Simulation summary

| Formula | System | Method | Minimum C-Mo distance between adsorbate C and surface Mo [angstrom] |
|---|---|---|---|
| CoCp(CO)2 adsorbed on bare Mo(110) | non-dissociative adsorption, θ = 0.89 nm⁻² | vdW-DF2 | 2.15 |